DFT results

With scalar-relativistic Hartree-Fock, we obtain for an isolated neutral Al–Si atom pair (lowest electronic state found, relative to the separate atoms) (remark: not checked against measurements) an interaction potential at an internuclear distance of 0.9 Å of 74.24 eV, an interaction potential at an internuclear distance of 1 Å of 51.29 eV, an interaction potential at an internuclear distance of 1.1 Å of 36.54 eV, an interaction potential at an internuclear distance of 1.2 Å of 26.47 eV, an interaction potential at an internuclear distance of 1.3 Å of 19.26 eV and an interaction potential at an internuclear distance of 1.4 Å of 13.59 eV.

Calculations on the reaction [C5H14NSi]* + CoCp2 → C5H5* + [C5H14NSi]Co(C5H5)* (CoCp2 = bis(cyclopentadienyl)cobalt) at a full inhibitor layer of (dimethylamino)trimethylsilane (bound by SiMe3(NMe2) → SiC5H14N* + ½ H2; 2.0 per nm²), less one molecule per cell, on Co(0001) (clean surface) (1.47 nm² cell, gas at 10 Pa) with transition-state theory on rev-vdW-DF2//r2SCAN+rVV10 (remark: not checked against measurements; from a constrained structure, not a true saddle; with estimated vibrations) yield a log10 of the surface reaction rate constant relative to the adsorbed state, k in s⁻¹, T = 250 °C of -16.9.

Calculations on an In atom (with a share of the trapped electrons; neighbours O at 2.16, 2.22, 2.25, 2.32 and 2.33 Å; nearest metal In at 2.88 Å; 1.8 Å from the defect) at an O vacancy (charge 0; the missing O was bonded to 3 In; nearest metals In at 1.7 Å, In at 1.8 Å, In at 2.2 Å, In at 3.2 Å and Ga at 3.6 Å) in amorphous oxide with a metal composition of In:Ga:Zn = 3:1:1 with LAK on r2SCAN geometries (remark: such values missed their lab check, which had only other elements; a learned potential made the glass) yield a C_Q(¹¹⁵In) of 182 MHz and an electric-field-gradient (EFG) asymmetry η of 0.72.

With HSE06 on r2SCAN geometries, we obtain for an O atom (bonded to 1 In and 2 Ga; to 2 Ga and 1 Zn without the defect; 3.45 Å from the defect) at interstitial H (charge -1; as a hydroxyl; nearest metals Ga at 2.2 Å, Zn at 2.4 Å, In at 2.7 Å, Ga at 2.8 Å and Zn at 2.9 Å) in InGaZnO<sub>4</sub> in a low-density amorphous state at 5.53 g/cm³ (remark: such values missed their lab check; a learned potential made the glass; metals trap two of the electrons, and in HSE06 such forms are almost never as stable as charge +1; includes a lasting rearrangement of the glass; the sign means little, as η is near 1) a C_Q (e²qQ/h) of ¹⁷O of 5.47 MHz.

Calculations on Pt(MeCp)Me3 adsorbed on bare Ru(0001) (coverage 0.99 per nm², reacted: split into PtC2H6 (on Ru), C6H7 (on Ru) and CH3 (on Ru), 6 Pt-C bonds opened) with vdW-DF2 (remark: the same calculation in r2SCAN+rVV10 missed its lab check; other products may be lower) yield an adsorption energy of the reacted state relative to the gas-phase molecule (negative if exothermic) of -2.92 eV.

With ωB97M-V//ωB97X-D3(BJ), we obtain for the gas-phase dissociation TaCl3(OiPr)⁻ → TaCl3 + OiPr⁻ (remark: not checked against measurements; spin-contaminated; a ground state's spin is unsure) a dissociation energy (T = 0 K) of 4.40 eV.

Calculations on SiMe3(NMe2) adsorbed on Si(111), with one CH3 on each top Si atom (coverage 0.87 per nm², intact) with r2SCAN+rVV10 (remark: not checked against measurements) yield an E<sub>ad</sub> (negative values indicate attraction to the surface) of -0.43 eV.

Calculations on Te-doped Si (Fd-3m, 3.9×10²⁰ cm⁻³, 0.781 at.% substitutional Te) (periodic array of neutral dopants, at the undoped r2SCAN lattice, no spin-orbit coupling) with TASK on r2SCAN geometries (remark: not checked against measurements) yield a Fermi level relative to the conduction band minimum of the undoped host at the same electron concentration with a jellium background of 0.249 eV.

Calculations on a parallel bilayer of BN in Ab Ab stacking (under a vertical pressure of 1 GPa, sites lettered from the bottom, anions in capitals) with HSE06-D3(BJ) on r2SCAN+rVV10 geometries (remark: not checked against measurements; sensitive to the layer spacing, which this method didn't relax) yield an energy (enthalpy) relative to Ab Bc stacking of 30.98 meV per unit cell.

With ωB97M-V//r2SCAN+rVV10, we obtain for the MeOH adsorbate on a clean AlN(10-10) surface (coverage 1.08 per nm², intact) (remark: not checked against measurements; at best metastable, as a reacted form is lower in r2SCAN+rVV10) an E<sub>ad</sub> (negative values indicate attraction to the surface) of -1.63 eV.

With r2SCAN-D4//PBE0-D3(BJ), we obtain for the gas-phase reaction BH3(OMe2) → BH3 + Me2O (remark: this method missed its lab check) a bond dissociation enthalpy at 298 K of 85.6 kJ/mol.

Calculations on AlCl2I/RhAl(110) with mixed Al/Rh termination with r2SCAN+rVV10//rev-vdW-DF2 (remark: the same calculation in rev-vdW-DF2 missed its lab check on binding energies; a pose with a barely broken bond is lower; some starts fell apart, so it may be short-lived) yield a G<sub>ads</sub> (harmonic), 10 Pa, 200 °C of -1.36 eV, a G<sub>ads</sub> (harmonic), 10 Pa, 300 °C of -1.10 eV and a G<sub>ads</sub> (harmonic), 10 Pa, 400 °C of -0.85 eV.

With RPBE on r2SCAN geometries, we obtain for Ru_Pd in a-Pd<sub>80</sub>Si<sub>20</sub> (mean over sites) (remark: the same calculation in r2SCAN missed its lab check; a learned potential made the glass; the electronic state varies in some hops; other atoms move most in some hops; some hops don't start from their lowest state; some hops differ from the host atom's; only 2 sites gave a value; sites were chosen for an easy hop of the host's atom) an excess activation energy of vacancy-mediated hopping over Pd's own (hop barrier difference less vacancy binding) of 0.07 eV.

Calculations on SnMe(NMe2)3 adsorbed on bare Cu(111) (coverage 0.67 per nm², intact) with rev-vdW-DF2 (remark: the same calculation in r2SCAN+rVV10 missed its lab check; at best metastable, as a reacted form is lower in r2SCAN+rVV10) yield an E<sub>ad</sub> (negative values indicate attraction to the surface) of -2.07 eV.

Calculations on the gas-phase conversion of CuCl to Cu(NH<sub>2</sub>NH) via protonolysis by N<sub>2</sub>H<sub>4</sub> with release of HCl with collision-limit rate theory on r2SCAN-D4//ωB97X-D3(BJ) (remark: the same calculation in ωB97M-V missed its lab check on rates; no saddle was found, and the real rate may be far lower; the pair may be trapped as a complex) yield a log10 rate constant (upper bound, cm3 molecule-1 s-1, 100 °C, high-P limit) of -25.4, a log10 rate constant (upper bound, cm3 molecule-1 s-1, 200 °C, high-P limit) of -21.9, a log10 rate constant (upper bound, cm3 molecule-1 s-1, 300 °C, high-P limit) of -19.6 and a log10 rate constant (upper bound, cm3 molecule-1 s-1, 400 °C, high-P limit) of -17.9.

Calculations on the gas-phase dissociative electron attachment e⁻ + Ir(acac) → Ir + acac⁻ (acac: acetylacetonato) with PBE0-D3(BJ)//ωB97X-D3(BJ) (remark: not checked against measurements; includes a large, rough spin-orbit shift) yield a thermochemical threshold at 0 K of 0.46 eV.

Calculations on gaseous ZrH with ωB97M(2)//PBE0-D3(BJ) (remark: spin-orbit coupling is treated only roughly; a ground state's spin is unsure) yield an energy of the broken-symmetry doublet relative to the quartet of 12.0 kJ/mol.

With r2SCAN-D4//ωB97X-D3(BJ), we obtain for the gas-phase dissociative electron attachment e⁻ + GaMeBr2 → GaBr2⁻ + CH3 (remark: not checked against measurements) a thermochemical threshold at 0 K of -0.13 eV.

Calculations on the antipolar Pbca phase of ZrO<sub>2</sub> with Ga substituted on 12.5% of the cation sites and 3.12% of the O sites vacant for charge compensation (stress-free, one quasi-random Zr28Ga4O62 cell) with r²SCAN (remark: not checked against measurements; the polar phase is strongly distorted) yield a ΔE vs. Pca2_1 of 33.6 meV per formula unit.

With r²SCAN, we obtain for a Ga atom (neighbours O at 1.84, 1.85, 1.90 and 2.28 Å; nearest metal Ga at 2.96 Å; 2.5 Å from the defect) with the most spin in its sphere at an O vacancy (charge +1; the missing O was bonded to 2 Ga and 1 Zn; nearest metals Ga at 1.7 Å, Ga at 2.5 Å, Zn at 2.8 Å, Ga at 3.4 Å and Ga at 3.6 Å) in amorphous oxide of Ga and Zn in the atomic ratio 5:1 (remark: not checked against measurements; a learned potential made the glass; it may ionize in a larger cell; this method's Ga and In couplings were 30 to 70% too small in two measured radicals; the isotropic part lacks core polarization; this form is never the stable one in HSE06) a Ga-69 isotropic HFCC of 1623 MHz, a smallest-magnitude principal value of the ⁶⁹Ga hyperfine tensor of 1583 MHz, a ⁶⁹Ga hyperfine tensor eigenvalue of second-largest magnitude of 1585 MHz and a largest-magnitude ⁶⁹Ga A-tensor principal component of 1700 MHz.

With r2SCAN + T-matrix and Boltzmann transport, we obtain for an oxygen-on-carbon substitution (OC) in 4H-SiC (P6<sub>3</sub>mc) (4H polytype, hexagonal (h) C site, charge +2, no free-carrier scattering, 1e20 defects/cm³) (remark: this method missed its lab check on dopants that give free carriers) an average phonon-defect scattering rate at 2 THz due to the mass difference only of 0.0014 ns⁻¹, an average phonon-defect scattering rate at 3 THz due to the mass difference only of 0.0073 ns⁻¹, an average phonon-defect scattering rate at 4 THz due to the mass difference only of 0.024 ns⁻¹, an average phonon-defect scattering rate at 6 THz due to the mass difference only of 0.13 ns⁻¹, an average phonon-defect scattering rate at 8 THz due to the mass difference only of 0.69 ns⁻¹ and an average phonon-defect scattering rate at 12 THz due to the mass difference only of 0.82 ns⁻¹.

Calculations on adsorbed layer of Cl atoms on Hf/N-terminated HfN(100) (1.03 nm² cell) with harmonic free energies on rev-vdW-DF2 (remark: not checked against measurements; rough, and ignores reactions) yield an equilibrium adsorbate coverage at 200 °C, p(Cl<sub>2</sub>) = 10 Pa of 9.7 per nm², an equilibrium adsorbate coverage at 300 °C, p(Cl<sub>2</sub>) = 10 Pa of 9.7 per nm² and an equilibrium adsorbate coverage at 400 °C, p(Cl<sub>2</sub>) = 10 Pa of 8.8 per nm².

Calculations on the recoil ejection of F from the surface of amorphous HfO2 with 6.7 OH per nm², then modified (OH replaced by F: 0.8 per nm²) (kick along the outward normal to the F atom, which has 1 F-Hf bond to the surface and is outermost, 1.19 nm² cell at 0 K) with r2SCAN molecular dynamics (remark: not checked against measurements; a learned potential made the glass) yield an estimated outward translational energy of the desorbed F atom after a recoil of 8.827 eV of 0.62 eV and an estimated outward translational energy of the desorbed F atom after a recoil of 10.67 eV of 2.44 eV.

Calculations on Mo(N(CH3)2)4(NH) adsorbed on Mo/N-terminated β-Mo2N(001) with rev-vdW-DF2 yield a nearest-neighbor distance from adsorbate Mo to surface Mo of 2.92 Å, a shortest N–Mo bond length between adsorbate and surface of 2.01 Å, a shortest H–Mo bond length between adsorbate and surface of 2.17 Å, a longest intra-adsorbate Mo-N bond length of 2.48 Å and a longest intra-adsorbate C-N bond length of 1.47 Å.

With optB88-vdW//r2SCAN+rVV10, we obtain for the reaction O-H* + HfI4 → O-HfI3* + HI on hydroxylated m-ZrO<sub>2</sub>(-111), bridging OH coverage 4.5 nm⁻² (1.33 nm² cell) (remark: r2SCAN+rVV10 missed its lab check on barriers; a lower path may exist; other bonds change too) an energy of the transition state with respect to the separated reactants of -1.84 eV.

Calculations on one impact of a neutral 8 eV He atom on bare W(100) (incident along the normal, on a line that passes 1.63 Å from W at the top and 1.06 Å from W 1.5 Å below the top, slab at 0 K) with r2SCAN molecular dynamics (remark: not checked against measurements; one trajectory, not a mean) yield a substrate broken-bond count (final state) of 0.00.

With r2SCAN+rVV10 + harmonic transition-state theory on rescaled r2SCAN geometries and vibrations, we obtain for migration of the hydrogen interstitial in cubic AlSc (Pm-3m) (no tunneling, under 1 bar of H2, as if the solution stayed dilute and no compound formed) (remark: not checked against measurements) a log10 permeability in atoms/(m·s) at 100 °C of 13.0, a log10 permeability in atoms/(m·s) at 400 °C of 15.9 and a log10 permeability in atoms/(m·s) at 800 °C of 17.3.

With harmonic transition-state theory on optB88-vdW//rev-vdW-DF2, we obtain for the reaction H2* → 2 H* on Ni-terminated δ-Ni2Si(100) (axes b < a < c) (remark: the same calculation in rev-vdW-DF2 missed its lab check on barriers) a lg(k<sub>fwd</sub>/s⁻¹) at 200 °C of 8.9, a lg(k<sub>fwd</sub>/s⁻¹) at 300 °C of 9.6, a lg(k<sub>fwd</sub>/s⁻¹) at 400 °C of 10.2, a base-10 logarithm of the per-site reverse rate constant in s⁻¹ at 300 °C and unit coverages of 10.2 and a reactive sticking coefficient at 300 °C (log10) of -0.9.

With r2SCAN+rVV10 with HSE06 band edges, we obtain for an oxygen-on-arsenic substitution (OAs) in cubic AlIn<sub>3</sub>As<sub>4</sub> (P-43m) (an ordered alloy) (remark: a further charge may be stable; this method missed its lab check) a most positive stable charge of 1 e and a lowest thermodynamically stable charge state of -1 e.

Calculations on an O atom (bonded to 3 In and 1 Ga at 1.86 to 2.41 Å) in amorphous oxide with a metal composition of In:Ga:Zn = 3:2:1 (defect-free, quenched sample 2) with LAK on r2SCAN geometries (remark: such values missed their lab check; a learned potential made the glass) yield a C_Q (e²qQ/h) of ¹⁷O of -2.80 MHz.

Calculations on the CH<sub>3</sub>F adsorbate on the Al/Ir-terminated IrAl(110) facet with rev-vdW-DF2 yield a shortest F–Al bond length between adsorbate and surface of 2.20 Å, a longest intra-adsorbate C-H bond length of 1.10 Å and an internal C-F bond length of the adsorbate of 1.44 Å.

Calculations on N_O in amorphous In-Ga-Zn-O (In:Ga:Zn = 1:4:1) (Fermi level at the conduction band minimum, against ½N2 and ½O2) with r²SCAN (remark: a learned potential made the glass; not checked against measurements, and a related check on crystals missed) yield a std. dev. of formation energy over sites, q = +1 of 0.40 eV and a std. dev. of formation energy over sites, q = -1 of 0.28 eV.